First-principles data

Q: What does transition-state theory on r²SCAN+rVV10 give for the reaction H2Se(g) → SeH* + H* (dissociative adsorption) at two neighbouring rebonded atoms at a step's foot (bare Si and bare Si) on otherwise H-covered Si(001)-2×1 with rebonded SB steps (4.73 nm² cell) (remark: this method missed its lab check on barriers)?
A: The log10 of the rate of crossing the barrier in s⁻¹ (from the gas at 1 Torr, per free site, 400 °C) is 4.1, the log10 of the rate of crossing the barrier in s⁻¹ (from the gas at 1 Torr, per free site, 600 °C) is 3.9, the log10 of the rate of crossing the barrier in s⁻¹ (from the gas at 1 Torr, per free site, 800 °C) is 3.8, the log10 of the rate of crossing the barrier in s⁻¹ (from the gas at 1 Torr, per free site, 1000 °C) is 3.7, the log10 of the rate constant of crossing the barrier in s⁻¹ (from the adsorbed state, 400 °C) is 11.5 and the log10 of the rate constant of crossing the barrier in s⁻¹ (from the adsorbed state, 600 °C) is 11.6.

Task: estimate the transition-state theory on HSE06-D3(BJ)//r²SCAN+rVV10 result for the etch step (*O)3Si(OH) + SF4(g) → (*O)3SiF + SF3(OH)(g) (SF4 replacing OH) on amorphous SiO₂ with a surface OH concentration of 4.1 × 10¹⁴ cm⁻² (at a site where one Si atom starts bonded to O at 1.59, O at 1.61, O at 1.64, O at 1.65 Å, 1.45 nm² cell) (remark: r2SCAN+rVV10 missed its lab check on barriers; one patch of a glass that a learned potential made; one site of one small amorphous model; the surface is metastable, as it has a lower form).
Answer: log10 of the rate of crossing the barrier in s⁻¹ (from the gas at 1 Torr, per free site, 25 °C) -15.0, log10 of the rate of crossing the barrier in s⁻¹ (from the gas at 1 Torr, per free site, 250 °C) -8.3, log10 of the rate of crossing the barrier in s⁻¹ (from the gas at 1 Torr, per free site, 600 °C) -4.5, log10 of the rate constant of crossing the barrier in s⁻¹ (from the adsorbed state, 25 °C) -10.3, log10 of the rate constant of crossing the barrier in s⁻¹ (from the adsorbed state, 250 °C) -0.7 and log10 of the rate constant of crossing the barrier in s⁻¹ (from the adsorbed state, 600 °C) 4.4